DFT results

With HSE06, we obtain for Pt3ZrO (space group Pm-3m) a ΔEf of -0.12 eV/atom.
With LDA, we obtain for CrPt (space group No. 123) (remark: doubtful: it includes the strain energy of another functional's geometry) a ΔEf of -0.16 eV/atom.
With PET-OMat-S (machine-learned potential), we obtain for TiRhCoGe (space group R3m) a ΔEf of -0.57 eV/atom.
With LDA, we obtain for GeHfO4 (space group No. 38) (remark: doubtful: it includes the strain energy of another functional's geometry) a ΔEf of -2.61 eV/atom.
Calculations on V6O (space group No. 162) with LDA (remark: doubtful: it includes the strain energy of another functional's geometry) yield a ΔEf of -0.57 eV/atom.
With LDA, we obtain for NiTaF6 (space group No. 12) (remark: doubtful: it includes the strain energy of another functional's geometry) a ΔEf of -2.84 eV/atom.
With PBEsol, we obtain for Rb2CaHgF6 (space group No. 225) a ΔEf of -2.71 eV/atom.
With r2SCAN, we obtain for GaCoF6 (space group No. 148) a ΔEf of -2.48 eV/atom.
With BEEF-vdW, we obtain for Hf6AlGa (space group No. 187) (remark: doubtful: it includes the strain energy of another functional's geometry) a ΔEf of -0.21 eV/atom.
Calculations on TaV3Au8 (space group Immm) with SevenNet-0 (machine-learned potential) yield a ΔEf of 0.02 eV/atom.
Calculations on Ga3AlNP3 (space group No. 160) with r2SCAN yield a ΔEf of -0.42 eV/atom.
Calculations on ZrW3SSe7 (space group No. 8) with r²SCAN+rVV10 yield a ΔEf of -0.71 eV/atom.
Calculations on MoIr2Co (space group Amm2) with r2SCAN yield a ΔEf of -0.23 eV/atom.
With PET-OMat-S (machine-learned potential), we obtain for TaNi6Ga (space group P4/mmm) a ΔEf of -0.36 eV/atom.
Calculations on RbIn2TlSe4 (space group P-6m2) with PET-OMAD-S (machine-learned potential) yield a ΔEf of -0.65 eV/atom.
Calculations on Hf4C3O (space group No. 166) with TM (remark: doubtful: it includes the strain energy of another functional's geometry) yield a ΔEf of -1.50 eV/atom.
Calculations on VInO3 (space group No. 194) with LDA (remark: doubtful: it includes the strain energy of another functional's geometry) yield a ΔEf of -1.84 eV/atom.
With r²SCAN+SOC, we obtain for Ti3SiGe (space group No. 63) a ΔEf of -0.46 eV/atom.
Calculations on CsNa2P (space group No. 160) with rSCAN (remark: doubtful: it includes the strain energy of another functional's geometry) yield a ΔEf of -0.36 eV/atom.
With HSE06, we obtain for Sc4Ag2LiAl (space group No. 166) a ΔEf of -0.24 eV/atom.
Calculations on LuFeNO (space group No. 123) with PBEsol yield a ΔEf of -1.43 eV/atom.
Calculations on ZnAg2C2O6 (space group No. 147) with rev-vdW-DF2 yield a ΔEf of -1.07 eV/atom.
With LDA, we obtain for Ba2Sn3Ge (space group No. 44) (remark: doubtful: it includes the strain energy of another functional's geometry) a ΔEf of -0.60 eV/atom.
Calculations on Ti3CoPd2Ge3 (space group No. 38) with LDA (remark: doubtful: it includes the strain energy of another functional's geometry) yield a ΔEf of -0.72 eV/atom.
Calculations on FeV2Si2 (space group P4/mbm) with LDA (remark: doubtful: it includes the strain energy of another functional's geometry) yield a ΔEf of -0.46 eV/atom.
With PET-MAD-S 1.6 (machine-learned potential), we obtain for AuCu2Mg (space group I-4m2) a ΔEf of -0.21 eV/atom.
With vdW-DF2, we obtain for NaAlSiS4 (space group No. 82) a ΔEf of -1.19 eV/atom.
With r2SCAN, we obtain for TaZr2SiGe (space group No. 26) a ΔEf of -0.84 eV/atom.
Calculations on LiInGeSe4 (space group No. 82) with r2SCAN yield a ΔEf of -0.73 eV/atom.
With PET-MAD-S 1.6 (machine-learned potential), we obtain for La2SSe2 (space group No. 12) a ΔEf of -2.31 eV/atom.
With PBEsol, we obtain for CdHg7S5Se3 (space group No. 156) a ΔEf of -0.23 eV/atom.
Calculations on InGa2Al3As6 (space group P3m1) with PBEsol yield a ΔEf of -0.33 eV/atom.